At the HSE06 on r²SCAN+rVV10 geometries level, single-layer CuAlP₂S₆ with the CuInP₂S₆ structure (dipole-up state, relaxation started from a polar geometry) (remark: not checked against measurements; another form is lower than the polar one) shows an out-of-plane 2D polarization (positive upward) of 5.86 pC/m and a step in the planar-averaged electrostatic potential, upper vacuum minus lower of 0.662 V.

At the HSE06 on r²SCAN+rVV10 geometries level, an α-In₂Se₃-type monolayer of Al₂S₂Se (S-Al-Se-Al-S from the bottom) (relaxed from a polar start, tetrahedral metal below and octahedral metal above) (remark: not checked against measurements; another form is lower than the polar one) shows an out-of-plane 2D polarization (positive upward) of -19.28 pC/m and a step in the planar-averaged electrostatic potential, upper vacuum minus lower of -2.177 V.